Simulation summary

La3AsTe2 (space group C2/m) by r2SCAN+rVV10 (remark: metallic, and in good metals electrons carry most of the heat) → bulk over shear modulus 1.88, longitudinal sound speed 4.10 km/s, transverse sound speed 2.29 km/s, mean sound speed 2.55 km/s, Debye temperature 238 K, minimum lattice thermal conductivity 0.48 W/(m K)
Sr5SnGe2 (space group I4/mcm) by r2SCAN meta-GGA (remark: metallic, and in good metals electrons carry most of the heat) → bulk over shear modulus 1.33, longitudinal sound speed 3.93 km/s, transverse sound speed 2.41 km/s, mean sound speed 2.66 km/s, Debye temperature 243 K, minimum lattice thermal conductivity 0.46 W/(m K)
tetragonal Ni9Pt2Cu (space group #123) by r2SCAN meta-GGA (remark: metallic, and in good metals electrons carry most of the heat) → bulk over shear modulus 2.27, longitudinal sound speed 5.39 km/s, transverse sound speed 2.84 km/s, mean sound speed 3.17 km/s, Debye temperature 418 K, minimum lattice thermal conductivity 1.2 W/(m K)
rhombohedral Nb3V8Pt (space group #160) by r2SCAN meta-GGA (remark: metallic, and in good metals electrons carry most of the heat) → bulk over shear modulus 2.80, longitudinal sound speed 5.97 km/s, transverse sound speed 2.94 km/s, mean sound speed 3.30 km/s, Debye temperature 401 K, minimum lattice thermal conductivity 1.1 W/(m K)
Pd4PtAu3 (space group I4/mmm) by r2SCAN meta-GGA (remark: metallic, and in good metals electrons carry most of the heat) → bulk over shear modulus 4.05, longitudinal sound speed 3.90 km/s, transverse sound speed 1.68 km/s, mean sound speed 1.90 km/s, Debye temperature 225 K, minimum lattice thermal conductivity 0.64 W/(m K)
monoclinic Ba2Au2Zn3 (space group #12) by r2SCAN meta-GGA (remark: metallic, and in good metals electrons carry most of the heat) → bulk over shear modulus 2.97, longitudinal sound speed 2.98 km/s, transverse sound speed 1.44 km/s, mean sound speed 1.61 km/s, Debye temperature 164 K, minimum lattice thermal conductivity 0.38 W/(m K)
monoclinic C12H8CuN8NiO4 (space group #15) by r2SCAN+rVV10 → bulk over shear modulus 2.05, longitudinal sound speed 4.57 km/s, transverse sound speed 2.48 km/s, mean sound speed 2.77 km/s, Debye temperature 358 K, minimum lattice thermal conductivity 1.0 W/(m K)
orthorhombic Y6Mg5Al (space group #65) by r2SCAN meta-GGA (remark: metallic, and in good metals electrons carry most of the heat) → bulk over shear modulus 1.56, longitudinal sound speed 5.00 km/s, transverse sound speed 2.94 km/s, mean sound speed 3.26 km/s, Debye temperature 324 K, minimum lattice thermal conductivity 0.67 W/(m K)